r²SCAN gives the (010) surface of Hg3ZnS4 (Cm) (8.1 Å film) an electron affinity of 4.6 eV.
LDA gives the (001) surface of Cs2Hg3Ge2S8 (P-1) (8.5 Å film) an electron affinity of 3.9 eV.
GGA-PBEsol predicts that a neutral Te vacancy (site 1 of 4) in a sheet of ReTe2 (36-atom cell) (remark: doubtful) has an electron affinity of 4.0 eV.
HISS gives a freestanding sheet of ScAgP2Se6 (P-31c) (number of layers: 2) an electron affinity of 3.7 eV.
HSE gives a (110) slab of CsRbTe3 (Cmc2_1) (film thickness 13.7 Å) an electron affinity of 2.8 eV.
r²SCAN gives a (100) slab of ordered Mg0.25Zn0.75O (I4/mmm) (film thickness 4.3 Å) an electron affinity of 3.4 eV.
rev-vdW-DF2 gives a (110) slab of LaTaN2O (Pmc2_1) (film thickness 9.9 Å) an electron affinity of 3.9 eV.
HSE03 gives the Vac_O^{×} defect in a sheet of SrO4Cl2 (supercell of 28 atoms) (remark: doubtful) an electron affinity of 1.6 eV.
WC predicts that a (100) slab of ordered Ga0.5Al0.5As0.5Sb0.5 (Pmm2) (film thickness 10.5 Å) has an electron affinity of 4.1 eV.
LDA predicts that the Ni_Pt^{×} defect in a sheet of Pt3NiO8 (supercell of 36 atoms) has an electron affinity of 6.8 eV.
LDA gives a (010) slab of ordered Mg0.5Hg0.5Se (Cm) (film thickness 6.4 Å) an electron affinity of 4.2 eV.
r²SCAN gives the (11-20) surface of Ba2Ag2AsSb (P-6m2) (7.0 Å film) an electron affinity of 3.4 eV.